With HISS, we obtain for a neutral C vacancy (V(C)) in Ge4SiC (#119) (30-atom supercell) a N(E) within ~0.4 eV of E_F of 0.171 states/eV per atom.
With HSEsol, we obtain for Zn at the Pt position (Zn(Pt)) in CaPtIn5 (#123) (site fraction 1/4) a N(E) within ~0.4 eV of E_F of 0.326 states/eV per atom.
With r²SCAN, we obtain for Zn at the In position (Zn(In)) in Sc2InC (#166) (site fraction 1/7) a N(E) within ~0.4 eV of E_F of 0.462 states/eV per atom.
Calculations on W at the Ti position (W(Ti)) (site 2 of 3) in Ti3TaGa2N2 (#156) (site fraction 1/12) with optB88-vdW yield a N(E) within ~0.4 eV of E_F of 0.470 states/eV per atom.
With optB88-vdW, we obtain for MgAu5Bi (P4/mmm) a N(E) within ~0.4 eV of E_F of 0.363 states/eV per atom.
Calculations on a neutral Ni-on-As antisite (Ni(As)) in NiAsS (#198) (24-atom supercell) with r2SCAN+rVV10 yield a N(E) within ~0.4 eV of E_F of 0.428 states/eV per atom, a spin polarisation near the Fermi level of -23.73 %, a total spin moment m_s of the cell of 5.691 μ_B and a largest single-site spin moment (m_max) of 1.118 μ_B.
With GGA-PBEsol, we obtain for CsCuAs (#12) a N(E) within ~0.4 eV of E_F of 0.622 states/eV per atom.
Calculations on Fe at the Cu position (Fe(Cu)) in Hf4CuZn (#123) (site fraction 1/4) with vdW-DF-cx yield a N(E) within ~0.4 eV of E_F of 0.698 states/eV per atom, a spin polarisation near the Fermi level of -1.14 %, a total spin moment m_s of the cell of 0.413 μ_B and a largest single-site spin moment (m_max) of 0.742 μ_B.
With MS0, we obtain for a neutral S vacancy (V(S)) in LaYS2 (#166) (28-atom supercell) a N(E) within ~0.4 eV of E_F of 0.484 states/eV per atom.
Calculations on Si at the Ge position (Si(Ge)) in Nb2BGe (#194) (site fraction 1/8) with GGA-PBEsol yield a N(E) within ~0.4 eV of E_F of 0.438 states/eV per atom.
With GGA-PBEsol, we obtain for Zr2TaGe2 (P4/mbm) a N(E) within ~0.4 eV of E_F of 0.482 states/eV per atom, a G_H of 100.8 GPa, a modulus of elasticity (Hill average) of 249.7 GPa, an elastic constant C11 of 300.4 GPa, an elastic constant C12 of 97.56 GPa and an elastic constant C13 of 104.8 GPa.
With r2SCAN+D3(BJ), we obtain for a neutral O interstitial defect (O(i)) in SbP (#2) (36-atom supercell) a N(E) within ~0.4 eV of E_F of 0.139 states/eV per atom.
Calculations on Li at the Ag position (Li(Ag)) (next to 10 Ag and 2 Pt) in PtAg8 (#139) (site fraction 1/24) with BEEF-vdW yield a N(E) within ~0.4 eV of E_F of 0.232 states/eV per atom.
With HSE12, we obtain for a neutral La-on-Rh antisite (La(Rh)) in La2Rh3Ge (#166) (24-atom supercell) a N(E) within ~0.4 eV of E_F of 0.389 states/eV per atom.
Calculations on Sn substituting for Al in La5Pd2Al (Fmmm) (1 in 4) with HSE yield a N(E) within ~0.4 eV of E_F of 0.863 states/eV per atom.
With HSE, we obtain for a neutral Nb-on-Pd antisite (Nb(Pd)) in Zr2NbPd (#123) (32-atom supercell) a N(E) within ~0.4 eV of E_F of 0.794 states/eV per atom.
Calculations on a neutral La vacancy (V(La)) in La6YSe8 (#139) (30-atom supercell) with GGA-PBEsol yield a N(E) within ~0.4 eV of E_F of 0.423 states/eV per atom.
With GGA-PBEsol, we obtain for MgHfPt2Bi2 (#122) a N(E) within ~0.4 eV of E_F of 0.143 states/eV per atom, a G_H of 40.28 GPa, a modulus of elasticity (Hill average) of 107.5 GPa, an elastic constant C11 of 158.0 GPa, an elastic constant C12 of 83.87 GPa and an elastic constant C13 of 81.62 GPa.
With GGA-PBEsol, we obtain for a neutral La vacancy (V(La)) in LaPt3Al2 (#63) (24-atom supercell) a N(E) within ~0.4 eV of E_F of 0.395 states/eV per atom.
Calculations on Pt at the Au position (Pt(Au)) (site 1 of 2) in Pd12Au3Sb (#123) (site fraction 1/6) with r2SCAN+SOC yield a N(E) within ~0.4 eV of E_F of 1.069 states/eV per atom.
Calculations on L12 AlCu3 (#221) with vdW-DF3-opt1 yield a N(E) within ~0.4 eV of E_F of 0.298 states/eV per atom.
With GGA-PBEsol, we obtain for Hf at the Sc position (Hf(Sc)) in ScAgGa (#194) (site fraction 1/12) a N(E) within ~0.4 eV of E_F of 0.631 states/eV per atom.
With GGA-PBEsol, we obtain for La at the Yb position (La(Yb)) in Yb4Os7Ge6 (#229) (site fraction 1/8) a N(E) within ~0.4 eV of E_F of 1.832 states/eV per atom.
With rev-vdW-DF2, we obtain for Hf2TiSSe5 (#1) a N(E) within ~0.4 eV of E_F of 0.218 states/eV per atom.
With MS-B86bl, we obtain for Au at the Sn position (Au(Sn)) in D019 Ti3Sn (#194) (site fraction 1/6) a N(E) within ~0.4 eV of E_F of 1.133 states/eV per atom.
Calculations on NiSiP2 (P3m1) with HISS yield a N(E) within ~0.4 eV of E_F of 0.220 states/eV per atom.
Calculations on a neutral Ge vacancy (V(Ge)) (8-fold site) in Hf5Ge4 (#193) (36-atom supercell) with N12 yield a N(E) within ~0.4 eV of E_F of 0.487 states/eV per atom.
Calculations on Ti5V8 (#166) with DFT-LDA yield a N(E) within ~0.4 eV of E_F of 1.678 states/eV per atom.
With vdW-DF-cx, we obtain for Ti at the Nb position (Ti(Nb)) (next to 2 Al, 6 Mo and 6 Nb) in Nb6Mo5Al (#12) (site fraction 1/12) a N(E) within ~0.4 eV of E_F of 0.688 states/eV per atom.
Calculations on a neutral S-on-Sn antisite (S(Sn)) (site 1 of 4) in ordered SnS1.75Te0.25 (#6) (24-atom supercell) with rVV10 yield a N(E) within ~0.4 eV of E_F of 0.200 states/eV per atom.
Calculations on a neutral Nb vacancy (site 1 of 5) in Nb14VSn (P4/mmm) (32-atom cell) with HSE yield a N(E) within ~0.4 eV of E_F of 0.913 states/eV per atom.
With r²SCAN, we obtain for Na at the Ag position (Na(Ag)) in Ti2Ag (#139) (11.1% Na substitution) a N(E) within ~0.4 eV of E_F of 0.788 states/eV per atom.